DFT results

crystal	space group	theory	remark	low-frequency dielectric constant
Li<sub>3</sub>Lu<sub>3</sub>SSe<sub>5</sub>	Cm	DFT-PBEsol	-	18.7
Na2LiRhH6	Fm-3m	DFT-PBEsol	-	10.8
SrZnC2O6	R-3	r2SCAN+D3(BJ)-ATM	-	11.7
AgZnCdAlS4	I-4	DFT-PBEsol	-	9.1
BiLuO<sub>4</sub>	P2<sub>1</sub>/c	DFT-PBEsol	doubtful	25.4
ordered Ba<sub>0.5</sub>Sr<sub>0.5</sub>S<sub>6</sub>	C2	DFT-PBEsol	doubtful	16.3
Sc2AlInN4	Pm	GAM	-	12.9
Zr2GeSiO8	P2/m	DFT-r2SCAN	-	45.7
O<sub>8</sub>PbSrZr<sub>3</sub>	Cm	DFT-PBEsol	-	20.4
Cs2SnF6	P-3m1	DFT-PBEsol	-	7.6
Ba<sub>2</sub>I<sub>2</sub>MgS<sub>2</sub>	I4/mmm	N12	-	12.2
Al<sub>2</sub>O<sub>3</sub>S<sub>3</sub>Si<sub>2</sub>	P1	r2SCAN+D4	-	9.9
AsMgPSn	Cc	DFT-PBEsol	doubtful	13.3
Mg2InAsN4	Pmn21	DFT-PBEsol	-	9.7
Ag<sub>3</sub>AsCa<sub>3</sub>P<sub>2</sub>	P-6	DFT-PBEsol	doubtful	27.2
Mg3ZnC4N8	R-3m	DFT-PBEsol	-	10.9